DFT results

InGaSe2 (space group P6_3mc), ultrathin sheet, 4 monolayers
functional: PBE+D3(BJ)
remark: doubtful
E_vac − E_CBM: 4.38 eV

Na2HgO2 (space group I4/mmm), (100) surface, 3.5 Å film
functional: DFT-PBE
E_vac − E_CBM: 1.46 eV

Ge4SeS3, ultrathin sheet
functional: MS2
E_vac − E_CBM: 3.33 eV

Al2GaP2As (space group Imm2), (010) surface, d_slab = 7.9 Å
functional: RPBE+D3
E_vac − E_CBM: 3.96 eV

PbGeCSi (space group R3m), (11-20) surface, d_slab = 3.8 Å
functional: DFT (LDA)
E_vac − E_CBM: 4.14 eV

baddeleyite TiO2, (001) surface, d_slab = 12.3 Å
functional: DFT-PBEsol
E_vac − E_CBM: 4.97 eV
experiment: TiO2 (phase not stated): electron affinity 3.9 eV

Al2PSb (space group R3m), (11-20) surface, 10.3 Å film
functional: WC
E_vac − E_CBM: 4.49 eV

ZnTiO2Cl2, substitutional S impurity at the Cl site (S_Cl) (next to 2 Ti) in a sheet, substituted fraction x = 1/8
functional: DFT-PBEsol
remark: doubtful
E_vac − E_CBM: 6.88 eV

antifluorite Li2Se (space group Fm-3m), (111) surface, d_slab = 6.9 Å
functional: PBEsol+D3(BJ)
E_vac − E_CBM: 0.93 eV

Ga4Te2SeS, ultrathin sheet
functional: PBEsol+D3
remark: doubtful
E_vac − E_CBM: 4.08 eV

Ga6P3Sb2As (space group C2), (100) surface, d_slab = 18.4 Å
functional: DFT (r2SCAN)
E_vac − E_CBM: 4.05 eV

In2Ga3As5 (space group R3m), (11-20) surface, d_slab = 4.1 Å
functional: DFT-PBEsol
E_vac − E_CBM: 3.70 eV

Cs2SnBrCl5 (space group I4mm), (100) surface, d_slab = 3.7 Å
functional: DFT (r2SCAN)
E_vac − E_CBM: 3.84 eV

GeSSe (space group P3m1), ultrathin sheet, 1 monolayer
functional: PBEsol0
remark: doubtful
E_vac − E_CBM: 5.45 eV

CdCl2 (space group R-3m), ultrathin sheet, 3 monolayers
functional: PBEsol+D3(BJ)
E_vac − E_CBM: 3.89 eV

MgO (space group Fm-3m), (110) surface, d_slab = 8.9 Å
functional: DFT (r2SCAN)
E_vac − E_CBM: 2.22 eV
experiment: MgO (Fm-3m): electron affinity 1 eV